LiCrTi2O6 in I4_1/amd / DFT (r2SCAN) / net moment 0.00 μB per atom
aurous iodide in Pmma, no spin / r2SCAN+rVV10 / density 6.61 g/cm³ / cohesive energy 2.53 eV/atom [observed: AuI (P42/ncm): cohesive energy = 501 kJ/mol (heats of formation); AuI (tetragonal, P42/ncm): density = 8.25 g/cm³]